DFT results

Calculations on TiPdGe in Pnma with r2SCAN yield a density of states within about 0.4 eV of the Fermi energy of 0.414 states/eV per atom, a Hill-averaged shear modulus GH of 75.87 GPa, a Hill-averaged Young's modulus of 197.4 GPa, a Hill-averaged Poisson ratio of 0.301, a longitudinal sound velocity vl (polycrystalline) of 5.734 km s⁻¹ and an aggregate shear-wave velocity VS of 3.059 km s⁻¹.

Calculations on tetragonal CrWSb4 in I422, No. 97 with MACE-MPA-0 (machine-learned potential) yield a volume per atom of 21.1 Å³/atom.

With PBEsol, we obtain for monoclinic Ca7MgSeSTe6 in Pm, No. 6 a reciprocal of the direction-averaged inverse hole effective mass of 0.366 m_0, a Hill-averaged shear modulus GH of 7.40 GPa, a Hill-averaged Young's modulus of 20.65 GPa, a maximum zone-centre vibrational frequency of the computational cell of 276.7 cm-1, a Hill-averaged Poisson ratio of 0.395 and a longitudinal sound velocity vl (polycrystalline) of 3.507 km s⁻¹.

Calculations on tetragonal LaYPt2B2N2 in P4mm, No. 99 with PBEsol yield a density of states within about 0.2 eV of the Fermi energy of 0.277 states/eV per atom, a Hill-averaged shear modulus GH of 98.29 GPa, a Hill-averaged Young's modulus of 252.5 GPa, a C11 of 282.7 GPa, a C12 of 169.1 GPa and a C13 of 113.1 GPa.